DFT results

clean β-Si₃N₄(0001) surface, O atom (in CO; bonded to C) of reacted Mo(CO)6 (split into C5MoO5 (on N and Si) and CO (on N and Si)), θ = 0.67 nm⁻²
functional: r2SCAN on r2SCAN+rVV10 geometries
remark: the surface is metastable, as it has a lower form; other products may be lower
Bader charge of O (ground state): -1.14 e

Ge_2O≡Ge dangling bond near the Ge(001)/Al₂O₃ interface, 0.3 Å into the Ge from interface 2, the lower (001) face of Ge against Al2O3, total charge 0, reaction: Ge-H + HF → Ge-F + H2
functional: DFT (r2SCAN)
remark: one path at one site in one model; the reactants have a lower arrangement; not checked against measurements
forward barrier: 1.28 eV

the gas-phase protolysis RhCl2I + HI → RhClI2 + HCl
functional: collision-limit rate theory on PBE0-D3(BJ)//ωB97X-D3(BJ)
remark: the same calculation in ωB97M-V missed its lab check on rates; no saddle was found, and the real rate may be far lower; a ground state's spin is unsure; needs a change of spin, so may be far slower
log10 of an upper bound on the rate constant in cm³ molecule⁻¹ s⁻¹ (100 °C, singlet path, high-pressure limit): -9.6
log10 of an upper bound on the rate constant in cm³ molecule⁻¹ s⁻¹ (200 °C, singlet path, high-pressure limit): -9.6
log10 of an upper bound on the rate constant in cm³ molecule⁻¹ s⁻¹ (300 °C, singlet path, high-pressure limit): -9.5
log10 of an upper bound on the rate constant in cm³ molecule⁻¹ s⁻¹ (400 °C, singlet path, high-pressure limit): -9.5

rutile TiO2 with 4 Mg for Ti and 8 Sb for Ti in 12 formula units, lowest arrangement found, stress-free, space group P42/mnm, the ideal rutile cell's axes a ≤ b
functional: r2SCAN+rVV10
remark: not checked against measurements
lattice constant a: 4.656 Å
lattice constant b: 4.656 Å
lattice constant c: 3.087 Å
volume per formula unit: 33.45 Å³

aqueous [Ag(C₂O₄)(OH)]²⁻ ion, linear, singlet, ligand bound by 1 carboxyl O; ligand, in any protonation state: oxalate
functional: B3LYP-D4/C-PCM with no outer waters
bond length from Ag to the ligand's carboxyl O: 2.131 Å
bond length from Ag to hydroxide: 2.082 Å

monoclinic zirconium oxide, Nb_Zr center, charge -1, spin 1, about C1 symmetry, nucleus: O with 3 Zr at 2.14 to 2.23 Å and 1 Nb at 2.23 Å, 2.23 Å from the atom with the most spin
functional: r2SCAN on HSE06 geometries
remark: in a test radical the isotropic part was over 25% off the all-electron value
isotropic ¹⁷O hyperfine coupling a: -1.44 MHz
axial ¹⁷O hyperfine coupling b (A∥ = a + 2b): -1.63 MHz

Co (cobalt metal) in P6₃/mmc, no. 194, brittle cleavage along a (0001) sheet of Au solutes occupying Co lattice sites, Au areal density 4.78 nm⁻², i.e. 1 per 4 in-plane primitive cells, uncharged cell, interlayer spacing 1.98 Å at the cut
functional: RPBE on rescaled PBEsol geometries
remark: not checked against measurements
relaxed work of separation (both faces together): 2.88 J/m²

hydroxylated monoclinic HfO2(001), with 7.6 bridging OH per nm², then modified (added HF: 0.9 per nm²), recoil ejection of F from the surface, single trajectory, F bonded to 1 surface Hf atom and 0.08 Å lower than the highest atom, given 8.409 eV of kinetic energy along the outward normal, 1.06 nm² supercell, T = 0 K
functional: r2SCAN molecular dynamics
remark: the fragment may still share charge with the slab where its flight was stopped
rise of the F (at 5.95 fs): 0.54 Å
rise of the F (at 12.42 fs): 1.07 Å
rise of the F (at 18.31 fs): 1.52 Å
rise of the F (at 25.99 fs): 2.05 Å
rise of the F (at 34.31 fs): 2.59 Å
rise of the F (at 41.67 fs): 3.03 Å

anatase TiO₂:Zn,Sb (4 Zn and 8 Sb at Ti sites, 12-formula-unit cell), energetically preferred among sampled configurations, mechanically free
functional: DFT-LDA
remark: the same calculation in r2SCAN+rVV10 missed its lab check; these methods wrongly put other TiO2 phases below rutile
energy relative to the rutile phase: 358.1 meV per formula unit

α-aluminium oxide, nearest-neighbor Ge_Al–Si_Al pair, charge -1, spin 1/2, about C3 symmetry, nucleus: Ge with 3 O at 2.04 Å, part of the defect and with the most spin
functional: hybrid DFT (HSE06)
remark: this charge is never the stable one; the isotropic part lacks core polarization
principal ⁷³Ge hyperfine value (smallest in size): -48.4 MHz
principal ⁷³Ge hyperfine value (middle in size): 84.9 MHz
principal ⁷³Ge hyperfine value (largest in size): 84.9 MHz

amorphous phase of In-Ga-Zn-O with 1:1:4 cation stoichiometry, O atom (neighbours Zn at 1.93 Å (which has 4 O), Zn at 1.98 Å (4 O), Zn at 1.99 Å (4 O), In at 2.39 Å (5 O); 2.51 Å from the defect) at interstitial H (charge -1; as H on metal; nearest metals In at 1.8 Å, In at 2.1 Å, Zn at 2.2 Å, Zn at 2.4 Å and Zn at 3.2 Å)
functional: LAK ΔSCF on r2SCAN geometries
remark: not checked against measurements; a learned potential made the glass; usually not the lowest form at this charge; without the cell's charged background, about 0.2 eV higher per unit of positive charge
core-level O 1s binding-energy shift (relative to its element's mean in the defect-free film): -0.44 eV

clean (110) surface of InSb, reaction GaCH3(g) → GaCH3* (adsorption of a growth species), 1.80 nm² supercell
functional: r2SCAN+rVV10
remark: not checked against measurements
adsorption energy (negative if bound): -1.57 eV